First-principles data

## NbGe(001) surface (P2₁3), 15.3 Å thick
r²SCAN+SOC results
average DOS within approximately ±0.2 eV of the Fermi level: 0.449 states/eV per atom

## MnCuGa, (112̄0)-oriented slab, thickness of about 8 Å, with substitution of the outermost Cu by Ag
PBEsol results
average DOS within approximately ±0.2 eV of the Fermi level: 0.699 states/eV per atom
spin polarisation of the electronic states near the Fermi level: -49.94 %
maximum spin magnetic moment on a single atom: 3.171 μ_B

## orthorhombic Ti₃Sn(110) surface, 5.0 Å thick
HSEsol results
average DOS within approximately ±0.2 eV of the Fermi level: 1.172 states/eV per atom

## La₂Pd₄InAl(101̄0) surface (P3̄m1), 7.8 Å thick
r2SCAN results
remark: doubtful
average DOS within approximately ±0.2 eV of the Fermi level: 0.564 states/eV per atom

## FePt₂ (I4/mmm)
HSEsol results
average DOS within approximately ±0.2 eV of the Fermi level: 0.411 states/eV per atom
spin polarisation of the electronic states near the Fermi level: -37.07 %
maximum spin magnetic moment on a single atom: 3.531 μ_B

## Mn2FePdNi2 (P4mm)
PBEsol results
average DOS within approximately ±0.2 eV of the Fermi level: 0.743 states/eV per atom
spin polarisation of the electronic states near the Fermi level: -50.83 %
VRH shear modulus G: 68.95 GPa
Young's modulus (Voigt–Reuss–Hill average): 182.8 GPa
c11: 267.7 GPa
c12: 78.23 GPa

## ZrTiGe(001) surface (I4/mmm), 7.4 Å thick
optB88-vdW results
average DOS within approximately ±0.2 eV of the Fermi level: 1.243 states/eV per atom

## Ag4Cu (C2/m), (001) surface, 11.4 Å film
r2SCAN results
average DOS within approximately ±0.2 eV of the Fermi level: 0.293 states/eV per atom

## Yb₃Co(100) surface (Pnma), 7.1 Å thick
PBEsol results
average DOS within approximately ±0.2 eV of the Fermi level: 7.996 states/eV per atom

## La₃CoGa₃Sn₂(101̄0) surface (P6̄2m), 12.8 Å thick
GAM results
average DOS within approximately ±0.2 eV of the Fermi level: 0.771 states/eV per atom

## VW2Si6 (C222), (001) surface, 19.3 Å film
r2SCAN results
average DOS within approximately ±0.2 eV of the Fermi level: 0.358 states/eV per atom

## Hf₅RhSb₂(101) surface (I4/mcm), 12.2 Å thick
SOGGA results
average DOS within approximately ±0.2 eV of the Fermi level: 0.991 states/eV per atom

## Ni₅Zn₂As(100) surface (I4/mmm), 3.6 Å thick
r²SCAN+rVV10 results
average DOS within approximately ±0.2 eV of the Fermi level: 1.051 states/eV per atom

## TaTiSi₂(112̄0) surface (R3̄m), 3.6 Å thick
PBEsol results
average DOS within approximately ±0.2 eV of the Fermi level: 0.663 states/eV per atom

## Pt₂PdIn₄(101̄1) surface (R3̄m), 7.2 Å thick
PBEsol results
remark: doubtful: the k-mesh, or the interpolation on it, may be too coarse
average DOS within approximately ±0.2 eV of the Fermi level: 0.440 states/eV per atom

## Mg₄CuGa(001) surface (C2/c), 9.5 Å thick
LDA (VWN) results
average DOS within approximately ±0.2 eV of the Fermi level: 0.429 states/eV per atom

## FeIr₂Pd(112̄0) surface (R3̄m), 5.4 Å thick
vdW-DF results
average DOS within approximately ±0.2 eV of the Fermi level: 1.239 states/eV per atom
spin polarisation of the electronic states near the Fermi level: -3.24 %
maximum spin magnetic moment on a single atom: 2.841 μ_B

## Mg3Ga, (111) film, about 12 Å thick, with Y for the outermost Ga
r2SCAN results
average DOS within approximately ±0.2 eV of the Fermi level: 0.629 states/eV per atom

## Hf₃P(010) surface (Cmcm), 15.4 Å thick
r²SCAN+SOC results
average DOS within approximately ±0.2 eV of the Fermi level: 0.826 states/eV per atom

## BaMg3 (Fm-3m), (110) surface, 16.5 Å film
PBEsol results
average DOS within approximately ±0.2 eV of the Fermi level: 0.777 states/eV per atom

## ZrAu₂(100) surface (I4/mmm), 7.1 Å thick
LDA results
average DOS within approximately ±0.2 eV of the Fermi level: 0.860 states/eV per atom

## Ba2Au2Sn (Immm), (100) surface, 9.5 Å film
r2SCAN results
remark: doubtful
average DOS within approximately ±0.2 eV of the Fermi level: 0.486 states/eV per atom

## SrAl (R-3m)
LDA results
average DOS within approximately ±0.2 eV of the Fermi level: 0.620 states/eV per atom
mean Fermi speed: 3.228 10⁵ m/s

## Ag₃Zn₄Al₄(100) surface (P1̄), 4.7 Å thick
r2SCAN results
average DOS within approximately ±0.2 eV of the Fermi level: 0.343 states/eV per atom

## Ti₄Nb₂Mo, (001)-oriented slab, ~12 Å thick ({11-20} of the parent hexagonal lattice), outermost Nb replaced by Ta
r2SCAN results
average DOS within approximately ±0.2 eV of the Fermi level: 1.323 states/eV per atom

## TaMo₅(101̄0) surface (P3̄m1), 15.5 Å thick
PBEsol results
remark: doubtful
average DOS within approximately ±0.2 eV of the Fermi level: 0.691 states/eV per atom

## Ni₂AgAl₃(112̄0) surface (P3m1), 5.6 Å thick
GAM results
remark: doubtful
average DOS within approximately ±0.2 eV of the Fermi level: 0.709 states/eV per atom

## ZrAgZn₂(110) surface (Fm3̄m), 4.5 Å thick
r²SCAN+SOC results
average DOS within approximately ±0.2 eV of the Fermi level: 0.608 states/eV per atom

## O3-CoO₂, free-standing 2D crystal, 2 ML
r2SCAN results
average DOS within approximately ±0.2 eV of the Fermi level: 0.640 states/eV per atom
spin polarisation of the electronic states near the Fermi level: -99.41 %
maximum spin magnetic moment on a single atom: 0.703 μ_B

## Nb₂VMo (Fm3̄m)
PBEsol results
average DOS within approximately ±0.2 eV of the Fermi level: 1.221 states/eV per atom
mean Fermi speed: 5.049 10⁵ m/s
VRH shear modulus G: 41.82 GPa
Young's modulus (Voigt–Reuss–Hill average): 117.6 GPa
c11: 314.3 GPa
c12: 154.9 GPa

## Mg2Sc6N (Fm-3m), (111) surface, 5.2 Å film
PBEsol results
average DOS within approximately ±0.2 eV of the Fermi level: 1.712 states/eV per atom

## ScMnRuSi2 (I-4m2), (100) surface, 5.8 Å film
r2SCAN results
average DOS within approximately ±0.2 eV of the Fermi level: 0.479 states/eV per atom
spin polarisation of the electronic states near the Fermi level: 0.49 %
maximum spin magnetic moment on a single atom: 3.676 μ_B